Compound	Space group	Functional	Theoretical least direct gap [eV]
Na2AgP	Cmcm	HSE06 hybrid DFT	1.31